Calculated properties

vdW-DF-cx predicts that MgSn2Se3 [C2/c] (remark: doubtful: the gap is so narrow that the bands may be inverted) has a reciprocal of the direction-averaged inverse hole effective mass of 0.201 m_e.
PBEsol gives Sr4TiCoO8 (strontium titanium cobalt oxide) [Cmmm] (at 4 GPa) a V/N of 12.4 Å3/atom.